* bare amorphous InGaZnO4, reaction H2O → OH* + H* (dissociative adsorption), 1.16 nm² cell: r2SCAN+rVV10 (remark: one patch of a glass that a learned potential made) zero-point correction to the barrier height measured from the adsorbed reactants -0.09 eV, zero-point vibrational energy (ZPVE) correction to the transition state energy with respect to the isolated reactants 0.00 eV, zero-point vibrational energy (ZPVE) correction to the adsorption energy prior to reaction 0.09 eV, zero-point correction to the reaction energy (from the separated reactants to the product) 0.10 eV
* freestanding (010)-oriented HfO2 thin film 6 cation layers thick, cut from the ferroelectric orthorhombic Pca2_1 phase, bare slab, polar direction along c: HSE06 on r2SCAN+rVV10 geometries (remark: not checked against measurements; the k-mesh can miss a band edge) average ionization potential of the two surfaces 8.16 eV, electron affinity averaged over both surfaces 2.75 eV, computed electronic band gap (counting any surface states) 5.40 eV
* reaction Ru(acac)3* → Ru(acac)2* + acac* on Ru(0001) precovered with 1.3 acac per nm², 1.59 nm² cell, acac: acetylacetonate: optB88-vdW//rev-vdW-DF2 (remark: the same calculation in rev-vdW-DF2 missed its lab check on clean surfaces' barriers; the barrier may be too high, as the path starts above the reactants' lowest state; DFT didn't follow the whole path) energy barrier for the surface reaction from the adsorbed initial state 0.62 eV
* O(2×1)/Mo(110) with threefold-hollow adsorption at θ_O = 0.5, surface Mo atom (bonded to O and 10 Mo, and to C and In of the adsorbate; 1.1 Å below the adsorbate-free surface's top heavy atom) beside reacted InMe3 (split into CH3In (on Mo) and 2 × CH3 (on Mo)), coverage = 0.89/nm2: r2SCAN on r2SCAN+rVV10 geometries (remark: other products may be lower) ground-state q_Bader(Mo) 0.53 e, Bader charge on Mo in the core-hole state, including the charge of the hole 0.06 e
* amorphous SiO2 with 4.1 OH per nm², reaction [CHO2]* + HfCl4 → Cl* + [CHO2]HfCl3 at a full inhibitor layer of HCOOH (bound by HCOOH + OH* → CHO2* + H2O; 4.1 per nm²), 1.45 nm² cell, gas at 10 Pa: transition-state theory on HSE06-D3(BJ)//r2SCAN+rVV10 (remark: not checked against measurements; from a constrained structure, not a true saddle; one patch of a glass that a learned potential made; the slab has a lower form; with estimated vibrations) Arrhenius parameter Ea for the rate constant from the adsorbed state at 250 °C 1.43 eV, decadic logarithm of the rate coefficient in s⁻¹ for reaction out of the adsorbed state at 250 °C -0.7, log10 kr (reverse reaction, kr in s⁻¹) at 250 °C 3.2, log10 of the reactive sticking coefficient at 250 °C -6.2
* anation of aqueous [CrF3(H2O)3] by F⁻ to give [CrF4(H2O)2]⁻ and H2O: r2SCAN-D4/SMD//B3LYP-D4 with no outer waters (remark: the same calculation in ωB97M-V/SMD missed its lab check; the method's mean absolute error on like measurements is 8.8 log units; a structure keeps a stray imaginary mode) decadic logarithm of the complexation constant at 25 °C 16.3
* bilayer of α-In2Se3-type In2S3 (fourfold side down) in AbBcA BaAcB stacking, site order: bottom to top, uppercase = anion: HSE06 on r2SCAN+rVV10 geometries (remark: not checked against measurements; a layer's own planes slip at some shifts, so it may keep its form only by symmetry) E_VBM − E_vac(top) at 0.25 of the way from Γ to M -7.750 eV, share of the VBM partial charge density in layer 1 from the bottom 0.00 %, share of the VBM partial charge density in layer 2 from the bottom 100 %, CBM energy at the Γ point referenced to the top-surface vacuum level -7.355 eV, layer 1 character of the conduction-band minimum (bottom layer = 1) 97 %, layer 2 character of the conduction-band minimum (bottom layer = 1) 3 %
* CHC(O)CHC(C)O* → CC(O)CHC(C)O* + H* on Rh(211): r2SCAN+rVV10//rev-vdW-DF2 (remark: the same calculation in rev-vdW-DF2 missed its lab check; the slab's lower magnetic state isn't used) energy barrier for the surface reaction from the adsorbed initial state 0.52 eV
* 3C-SiC (F-43m), Te on C's site, in the growth that favours it most, with chemical potentials relative to the elements of -0.21 eV for Te and -0.59 eV for C: r2SCAN with HSE06 band edges (remark: not converged with the cell's size; not checked against measurements) formation energy at the VBM for charge state +1 5.26 eV
* H at the coincidence interface of Ru(0001) with Ti(0001), most stable interstitial site, one solute atom per 1.01 nm², matched at 16:13 surface cells, rotated by 13.9°, Ti strained by 2.2% and 2.2%: r²SCAN (remark: not checked against measurements; an idealized interface, with no sites tried inside the Ti) segregation energy relative to an interstitial site in bulk Ru (negative = favorable segregation) -1.08 eV
* gaseous PbCl: ωB97M-V//PBE0-D3(BJ) (remark: spin-orbit coupling is treated only roughly) ground-state spin multiplicity 2
* Σ27 (115)[1-10] symmetric tilt grain boundary in CsCl-type RhAl: PBEsol + Landauer transport (remark: the same calculation in r2SCAN missed its lab check on pure metals' clean boundaries) specific resistance (resistance × area) 4.26 fΩ m², electron reflection coefficient R (mean) 66.5 %, Landauer conductance divided by cross-sectional area 0.1564 ×10¹⁵ S/m²
* β-Si3N4, O–O complex (O_{N}–O_{N}), ground-state configuration in each charge state: HSE06 (remark: not checked against measurements) ΔEf (q = 0) at a hydrostatic volume change ΔV/V0 = -1.5% 171 meV, ΔEf (q = 0) at a hydrostatic volume change ΔV/V0 = +1.5% -175 meV, strain-induced shift in formation energy under -2% in-plane biaxial strain on (001), charge state q = 0 430 meV, strain-induced shift in formation energy under +2% in-plane biaxial strain on (001), charge state q = 0 -461 meV, change in defect formation energy at -1% strain under uniaxial stress along [100] for charge state 0, most favorable orientation 46 meV, change in defect formation energy at +1% strain under uniaxial stress along [100] for charge state 0, most favorable orientation -88 meV
* the reaction AlH3(N(CH3)3)* → AlH3* + N(CH3)3* on Al-terminated θ-CuAl2(001) precovered with 15.7 Al per nm², 1.46 nm² cell: harmonic transition-state theory on RPBE//rev-vdW-DF2 (remark: the barrier may be too high, as the path starts above the reactants' lowest state; only an estimate, as no saddle converged; may be too fast, as any rise to the separated fragments isn't counted) log10 of the rate constant of the forward reaction in s⁻¹ at 200 °C 6.0, log10 of the rate constant of the forward reaction in s⁻¹ at 300 °C 7.2, log10 of the rate constant of the forward reaction in s⁻¹ at 400 °C 8.1, log10 of the reactive sticking probability at 300 °C -6.7
* Si DB (back bonds: 2 Ge, 1 Si) near the HfO2/SiO2/Si0.75Ge0.25(001) interface (Si0.75Ge0.25 pseudomorphic to Si), 0.6 Å into the Si0.75Ge0.25 from interface 4, the lower (001) face of Si0.75Ge0.25 against SiO2, total charge 0, reaction: Si-H + HF → Si-F + H2: r2SCAN+rVV10 + transition-state theory with a kT/h prefactor (remark: one path at one site in one model; not checked against measurements) order of magnitude, log10(k/s⁻¹), of the forward rate with zero-point vibrational energy correction at 125 °C -6.4, order of magnitude, log10(k/s⁻¹), of the forward rate with zero-point vibrational energy correction at 400 °C 1.7
* SiI2CH3/Cu(111): RPBE//rev-vdW-DF2 (remark: the same calculation in rev-vdW-DF2 missed its lab check; some starts fell apart, so it may be short-lived) ΔEf [CH4(g)/SiH4(g)/HI(g)/H2(g) reference] -0.10 eV
* α-Al2O3 (#167), Cu-on-Al substitution, ground-state configuration in each charge state: r²SCAN (remark: not checked against measurements) transition level ε(−1/0) measured from the VBM 2.36 eV, d(ET − EV)/dp, 0/-1 level 16 meV/GPa, pressure derivative of the (0/-1) level depth below the conduction-band minimum 33 meV/GPa
* wurtzite GaN with 8.33% Lu on the cation sublattice, zero stress, one Ga44Lu4N48 special quasirandom structure (SQS): r2SCAN+rVV10 (remark: not checked against measurements) unit-cell dimension a 3.221 Å, c lattice parameter 5.204 Å
* C substitutional at the In site of freestanding single-layer InSe: r2SCAN+rVV10 (remark: such values missed their lab check) transition level ε(0/+1) measured from the VBM 0.99 eV, transition level ε(0/+1) measured down from the CBM 1.08 eV, ε(+1/0) − E_vac -5.28 eV, transition level ε(−1/0) measured from the VBM 1.75 eV, transition level ε(−1/0) measured down from the CBM 0.32 eV, ε(0/-1) − E_vac -4.52 eV
* amorphous In-Ga-Zn oxide (In:Ga:Zn = 1:1:2), O atom (bonded to 1 In, 2 Ga and 1 Zn; 2.87 Å from the defect) at interstitial H (charge -1; as a hydroxyl; nearest metals Ga at 2.5 Å, In at 2.7 Å, Ga at 2.8 Å, In at 3.0 Å and Zn at 3.1 Å): LAK on r2SCAN geometries (remark: such values missed their lab check; a learned potential made the glass; the structure isn't a minimum in HSE06; metals trap two of the electrons, and in HSE06 such forms are almost never as stable as charge +1; includes a lasting rearrangement of the glass) ¹⁷O C_Q 2.43 MHz
* aqueous-phase F⁻ attack that cleaves the Si–N bond of the SiN_x model cluster Si(OH)3-NHSiH3, 1 M etchant, 3 more waters treated explicitly, associative channel: ωB97M-V/SMD//B3LYP-D4 (remark: this method missed its lab check; ωB97M-V's Si-N barriers are far below those from measured etch rates) gas-phase ΔEel part of the activation Gibbs energy at 25 °C -80.2 kJ/mol, continuum solvation contribution to ΔG‡ at 25 °C 67.2 kJ/mol, zero-point vibrational energy (ZPVE) contribution to the Gibbs energy of activation at 25 °C 11.1 kJ/mol, thermal enthalpy component of the free energy barrier at 25 °C -9.2 kJ/mol, activation entropy term −TΔS‡ at 25 °C 75.8 kJ/mol
* Si(100)-(2×1):H, one H per surface dimer atom, reaction Si-H* + SiCl4 → Si-SiCl3* + HCl (ligand exchange on a hydrogen-ended surface), 1.18 nm² surface cell: rev-vdW-DF2//r2SCAN+rVV10 (remark: not checked against measurements) barrier height referenced to the adsorbed state 1.84 eV, ETS relative to separated reactants 1.54 eV, activation energy of the reverse reaction starting from the adsorbed products 1.37 eV, ΔE‡_overall, largest rise from any state to a subsequent one, desorption step included 1.84 eV
* 5-layer stack of BN in Ab Bc Ab Ba Cb stacking, site order: bottom to top, uppercase = anion: rev-vdW-DF2 (remark: not checked against measurements) in-plane lattice parameter a constrained to the monolayer value 2.509 Å, interlayer binding energy Eb per interface 21.27 meV/Å², dipole potential step (upper vacuum relative to lower vacuum) -142.9 mV, 2D electric polarization along the upward surface normal -1.265 pC/m
* ferroelectric orthorhombic ZrO2, Ag-on-Zr substitution: DD-RSH-CAM nearest-neighbor Ag-O distance (charge state +1) 1.98 Å, Ag off-site displacement, q = +1 0.24 Å, nearest-neighbor Ag-O distance (charge state 0) 1.98 Å, Ag off-site displacement, q = 0 0.24 Å, nearest-neighbor Ag-O distance (charge state -1) 2.12 Å, Ag off-site displacement, q = -1 0.23 Å
* wz-GaN, stress-free, single domain: LDA elastic modulus C11 366 GPa, elastic modulus C12 138 GPa, elastic modulus C13 100 GPa, elastic modulus C33 409 GPa, elastic modulus C44 96 GPa
* gaseous SiH(NsBu2)⁻, doublet, anion of: (di-sec-butylamido)hydridosilicon: ωB97X-D3(BJ) (remark: more diffuse functions might bind the anion more) Hirshfeld charge on Si -0.39 e, Hirshfeld charge q of the H atom bonded only to the central Si -0.15 e, Hirshfeld charge on the di-sec-butylamido ligand -0.46 e, spin population (Hirshfeld) of the silicon atom 0.75, Hirshfeld spin density on the terminal H of the central Si atom 0.04, Hirshfeld spin population on the di-sec-butylamido ligand 0.21
* aqueous equilibrium [NbO(OH)4(H2O)]⁻ + C2H5NO2 ⇌ [NbO(C2H4NO2)(OH)3]⁻ + 2 H2O, ligand, in any protonation state: glycinate: ωB97M-V/C-PCM//B3LYP-D4 with no outer waters (remark: not checked against measurements, and ωB97M-V/SMD's mean absolute error on binding constants is 8.1 log units) log K at 25 °C 8.9
* gaseous PH2(OiPr), name: isopropoxyphosphine: ωB97M-V//ωB97X-D3(BJ) P 3p character of the orbital vacated on vertical ionization 62 %, P 3s character of the orbital vacated on vertical ionization 15 %, H 1s character of the orbital vacated on vertical ionization 11 %, O 2p character of the orbital vacated on vertical ionization 6 %, C 2p character of the orbital vacated on vertical ionization 4 %, hole-orbital RMS radius (vertical ionisation) 1.6 Å
* an isolated pair of neutral Be and I atoms, lowest electronic state found, relative to the separate atoms: scalar-relativistic LDA (remark: not checked against measurements) potential energy of interaction with the atoms 0.45 Å apart 646.7 eV, potential energy of interaction with the atoms 0.5 Å apart 490.7 eV, potential energy of interaction with the atoms 0.6 Å apart 289.5 eV, potential energy of interaction with the atoms 0.7 Å apart 176.0 eV, potential energy of interaction with the atoms 0.8 Å apart 111.3 eV, potential energy of interaction with the atoms 0.9 Å apart 73.16 eV
* the aqueous cleavage of the Si-Si bond of SiH3-SiH3 (a cluster model of silicon) by H2F3⁻, 3 further explicit waters, etchant at 1 mol/L, associative path: ωB97M-V/SMD//B3LYP-D4 (remark: this method missed its lab check; the change with temperature is unreliable) free energy of activation ΔG_act (80 °C, max. rise from reactants or any prior minimum) 98.6 kJ/mol, log10 of the Eyring rate constant per bond (s⁻¹) at 80 °C and 1 M etchant -1.7
* the gas-phase reaction GeH3(SiH3) → GeH2 + SiH4: PBE0-D3(BJ) (remark: the same calculation in ωB97M-V missed its lab check; the saddle lies below the separated products) enthalpy of activation, ΔH‡, at T = 298 K for one step 145.5 kJ/mol, one-step activation entropy at 298 K and 1 bar 7 J/(mol K)
* polar Pca2₁ ZrO2 containing Al on 6.25% of cation sites together with compensating O-site vacancies on 1.56% of O sites, (001) epitaxial film, biaxial strain of 0%, alloy modelled by one Zr30Al2O63 SQS, spatially uniform switching by oxygen transit through the metal planes, via Pbcm: HSE06 on r2SCAN+rVV10 geometries (remark: not checked against measurements) switching barrier Eb 165.5 meV per formula unit